DFT results

rev-vdW-DF2 run on O2 adsorbed on the Rh(111) surface with 1.3 preadsorbed acetylacetonate ligands per nm², 1.57 nm² cell, acac: acetylacetonate finished: shortest interfacial O–Rh bond, adsorbate O to surface Rh = 1.98 Å, adsorbate O–O bond length = 1.43 Å